- acac adsorbed on Al-terminated θ-CuAl2(001) precovered with 10.9 Al per nm², 1.83 nm² cell, acac: acetylacetonate: rev-vdW-DF2 (remark: this method missed its lab check on clean surfaces; the surface itself rearranges; the layer rearranges into a higher form than its reference, and a lower one may exist; the clean surface's cell may differ in width) E_ads − E_ads(clean surface), positive if weaker 0.41 eV
- prereaction complex for the ligand exchange CoCl2(g) + Si2H6(g) → CoHCl(g) + SiH3SiH2Cl(g), quartet: ωB97X-D3(BJ) Co-Cl bond length (bond that breaks during the reaction) 2.18 angstrom, Mayer bond order for the cobalt–chlorine bond that undergoes cleavage in the reaction 0.89, Si-H bond length (bond that breaks during the reaction) 1.52 angstrom, Mayer bond order for the silicon–hydrogen bond that undergoes cleavage in the reaction 0.75, r_Co–H (bond formed during the reaction) 1.93 angstrom, Co-H MBO (bond formed on reaction) 0.21
- O-doped wurtzite Al0.75Sc0.25N with O on 6.25% of anion sites and charge-compensating vacancies on 2.08% of cation sites, (0001) film at 0% biaxial strain, one quasi-random Al35Sc12N45O3 cell, uniform polarization reversal through the layered hexagonal structure: r²SCAN+rVV10 volume per cation site (TS) 20.05 Å3, lattice parameter ratio c/a of the transition-state structure 1.385, computed energy band gap (at the transition state) 2.26 eV
- a-InGaO (In:Ga = 1:1), O atom (of a hydroxyl; neighbours Ga at 1.98 Å (which has 5 O), In at 2.03 Å (4 O); H at 0.990 Å; 0.99 Å from the defect) at interstitial H (charge +1; as a hydroxyl; nearest metals In at 2.4 Å, Ga at 2.4 Å, Ga at 2.5 Å, In at 2.6 Å and In at 3.8 Å): r²SCAN with half a core hole (remark: such values missed their lab check; a learned potential made the glass) O K-edge XANES onset shift (same atom, with defect minus without) 1.73 eV, O K-edge XANES centroid shift (same atom, with defect minus without) 1.42 eV
- β-Si3N4, phosphorus–oxygen defect pair (P_Si–O_i), net spin 1 μB at charge -2 and 0 μB at charge -3, in a metastable form at charge -3: HISS (remark: one charge is never the lowest (negative U); such values missed their lab check) relaxation energy in charge state -2, from the equilibrium geometry of charge state -3 2.08 eV, relaxation energy in charge state -3, from the equilibrium geometry of charge state -2 2.27 eV
- HfO2 in the orthorhombic Pbcn structure with 12.5% Ti substitution on the cation sublattice, clamped to the polar phase's (111) plane at +2% biaxial strain, in its own lowest orientation, one quasi-random Hf28Ti4O64 cell: DFT (PBEsol) (remark: not checked against measurements) min(apc, bpc, cpc) 4.952 angstrom, pseudocubic lattice parameter bpc, with apc ≤ bpc ≤ cpc 5.133 angstrom, longest pseudocubic lattice parameter 5.509 angstrom
- an extra Bi atom in amorphous W2C, relaxed from the largest voids, mean over sites: r2SCAN meta-GGA (remark: this method missed its lab check; a learned potential made the glass; other atoms move most in some hops; single hops understate the barrier to diffusion) min Em (single hop) 1.91 eV
- amorphous InGaZnO_x (In/Ga/Zn molar ratio 3/2/1), O atom (bonded to 1 In, 1 Ga and 1 Zn; 3.00 Å from the defect) at interstitial H (charge -1; as H on metal; nearest metals Ga at 1.6 Å, Zn at 1.8 Å, Ga at 2.9 Å, Ga at 3.2 Å and In at 3.4 Å): r2SCAN meta-GGA (remark: not checked against measurements; a learned potential made the glass; usually not the lowest form at this charge; without the cell's charged background, about 0.2 eV higher per unit of positive charge; with the core hole its sign may differ) O 1s BE shift (initial state only) vs. mean O BE of the defect-free film -0.03 eV, O 1s binding energy shift in the initial-state approximation, relative to the same atom without the defect -0.04 eV
- aqueous-phase complex formation equilibrium [Mn(H2O)6]³⁺ + H2PO4⁻ ⇄ [Mn(H2PO4)(H2O)5]²⁺ + H2O, ligand, in any protonation state: phosphate: r²SCAN-D4/SMD//B3LYP-D4 with no outer waters (remark: the same calculation in ωB97M-V/SMD missed its lab check; the method's mean absolute error on like measurements is 10.1 log units) log stability constant (log₁₀ K) at 25 °C 16.7
- free-standing (001) slab of antipolar orthorhombic (Pbca) Hf0.5Zr0.5O2 with 6 cation layers, indexed on a 10.0 × 5.2 × 5.1 Å cell, Hf and Zr in alternate planes, bare, doped with 1 Si for Hf per 53 Å² cell, dopants in the middle layers: PBEsol on r²SCAN+rVV10 geometries (remark: not checked against measurements) Si solution energy E_sol (α-cristobalite as source, monoclinic HfO2 as by-product) 1.856 eV per Si, magnitude of the change in the vacuum-level step ΔE_vac due to doping 0.03 eV
- α-cristobalite SiO2(101) with 4.9 single silanols per nm², Ga atom (bonded to 3 C, and to O of the surface) of intact adsorbed Ga(tBu)3, coverage 0.61 per nm²: r²SCAN+rVV10 smallest bond length d(Ga–C) 2.02 angstrom, longest Ga-C bond distance 2.03 angstrom, r(Ga_ads–O_surf) 2.25 angstrom, height along the surface normal, measured from the adsorbate-free slab's topmost heavy atom 2.2 angstrom
- ordered inverse spinel Zn2SnO4 [P4122], zirconium atom occupying a zinc lattice site (Zr_Zn), on the 4a site with 6 O neighbours at a mean 2.13 Å, with the pure elements as reservoirs: HSE06 hybrid DFT (remark: a hybrid suits this metal reservoir poorly; not checked against measurements) formation energy for EF in the middle of the band gap -6.22 eV, most stable charge state with the Fermi level at midgap 2 e, defect formation energy of the +2 charge state for EF at the valence band edge -9.54 eV
- sapphire (Al2O3), technetium atom occupying an aluminum lattice site (Tc_Al), charge -1, spin 1/2, about C3 symmetry, nucleus: O with 3 Al at 1.79 to 1.92 Å and 1 Tc at 2.07 Å, 2.07 Å from the atom with the most spin, mean of 3 alike: HSE06 hybrid DFT ¹⁷O principal hyperfine coupling constant (smallest in magnitude) 0.66 MHz, principal component of A(¹⁷O) with the second-largest magnitude 1.66 MHz, ¹⁷O principal hyperfine coupling constant (largest in magnitude) -8.93 MHz, core-polarization contribution to the ¹⁷O isotropic hyperfine coupling constant 1.46 MHz
- interfacial In dangling bond backed by two P and one O, with H added, in HfO2 on In-terminated InP(001), 1.0 Å into the InP from interface 2, the lower cation-terminated (001) face of InP against HfO2: HISS (remark: one site in one model; a lower structure may be missing; not checked against measurements) BE w.r.t. free H atom (positive = bound, midgap EF in InP) 1.21 eV, hydrogen binding energy referenced to the isolated atom in the n-type limit (Fermi energy at the CBM of InP, positive if favorable) 2.06 eV
- B-site-doped BP (F-43m) with 6.7×10²⁰ Ge atoms per cm³ (1.56% of that sublattice), periodic array of neutral dopants, at the undoped r2SCAN lattice, no spin-orbit coupling: HSE06 on r²SCAN geometries (remark: not checked against measurements) doping-induced valence band edge shift (aligned at the host cores) -0.017 eV, Bloch character retained by the valence band edge 99 %, projection of the VBM state onto Ge 0.9 %, conduction-band shift ΔEc relative to the undoped crystal, aligned at the host cores -0.090 eV, spectral weight PKm(k) of the conduction band edge state 97 %, Ge share of the CB edge 2.9 %
- reaction Hf(N(CH3)2)3Cp(g) + SiHCl3(g) → HfSi(s) + 7/2 C2H4(g) + 3 HCN(g) + CH4(g) + 3 HCl(g): RPBE//rev-vdW-DF2 (remark: this method missed its lab check, putting depositions too far uphill) ΔE_elec of reaction 7.27 eV, reaction free energy at 200 °C with each gas at 1 bar 0.42 eV, reaction free energy at 300 °C with each gas at 1 bar -0.84 eV, reaction free energy at 400 °C with each gas at 1 bar -2.10 eV
- β-Ga2O3 (010) surface without adsorbates, surface Ga atom (bonded to 3 O, and to N of the adsorbate; level with the adsorbate-free surface's top heavy atom; Ga-O 1.78 to 1.88 Å, Ga-adsorbate N 2.05 Å) beside reacted SiMe2(NMe2)2 (split into C4H12NSi (on Ga and O) and C2H6N (on Ga)), coverage 0.73 per nm²: HSE06 ΔSCF on r²SCAN+rVV10 geometries (remark: its lab check passed, but had no case like this; the surface is metastable, as it has a lower form; its calibration, in a metal, may not carry over; other products may be lower) BE(Ga 2p3/2) relative to E_vac of the surface prior to adsorption (single-line experimental calibration) 1123.00 eV
- single Cu adatom on Al(111) with both in-plane lattice constants reduced by 3%: transition-state theory on PBEsol with r²SCAN+rVV10's prefactor (remark: not checked against measurements; the prefactor is assumed, and may be tenfold off) adatom-surface atom exchange rate per path at 25 °C 5000 s⁻¹, adatom-surface atom exchange rate per path at 100 °C 280000 s⁻¹, adatom-surface atom exchange rate per path at 250 °C 2.6e+07 s⁻¹, adatom-surface atom exchange rate per path at 400 °C 3.3e+08 s⁻¹
- a-InGaO (In:Ga = 1:2), O atom (bonded to 2 In and 2 Ga at 1.96 to 2.26 Å), defect-free, quenched sample 3: HSE06 on r²SCAN geometries (remark: such values missed their lab check; a learned potential made the glass) ¹⁷O C_Q 4.14 MHz
- diamond(100)(2×1) + 7.9 Cl/nm², adsorbed on the bare symmetric-dimer surface, 1.01 nm² cell: r²SCAN+rVV10 (remark: r2SCAN+rVV10's magnetism here may be an artefact) nbb,broken per simulation cell 0
- GaAs [F-43m], Si_As at the As core of the Lomer edge dislocation, Burgers vector 1/2⟨110⟩, line along ⟨110⟩, glide plane (001), core structure: 5/7 ring, one defect per 16.0 Å of line: HSE06 on r²SCAN geometries (remark: not checked against measurements; the crystal between the cell's cores is strongly sheared) ground-state charge of the core-segregated defect, Fermi level 47% of the gap above the valence band edge -1 e, most stable charge state in the bulk with the Fermi level 47% of the way up the gap -1 e
- Si vacancy near the SiO2/Si0.75Ge0.25(001) interface (Si0.75Ge0.25 strained to Si), 3.5 Å into the Si0.75Ge0.25 from interface 1, at a site bonded to 1 Ge + 3 Si: HISS (remark: one site in one model; one charge is only metastable; a nearby site is lower; a lower state of another sort isn't counted; includes a wider rearrangement of the stack; the same calculation in HSE06 missed its lab check) ε(+1/0) − E_VBM, Si0.75Ge0.25 -0.22 eV
- clean AlN(10-10) slab, reaction B(C2H5)3(g) → B(C2H5)2* + C2H5* (dissociative adsorption; B(C2H5)2 goes to the N atom and C2H5 to the Al atom) at two bonded surface atoms (bare Al and bare N), 1.23 nm² cell: r²SCAN+rVV10 (remark: charges from the smooth valence density) summed Bader charge of the atoms from the gas phase at the TS -0.15 e, Σq_Bader over the gas-derived atoms, products adsorbed -0.12 e
- near-interface V_N–H defect in the SiO2/GaN(1-100) stack, 0.5 Å into the GaN from interface 1: HSE06 hybrid DFT (remark: one site in one model; the passivant doesn't stay bonded at the defect) net spin polarization N↑ − N↓ in charge state -1 1 μB, nearest-neighbor distance of the H atom, to N, charge state -1 1.026 angstrom, IAO atomic charge of H for the defect in charge state -1 0.30 e, largest atomic Hirshfeld spin population, on Ga, charge state -1 0.35 μB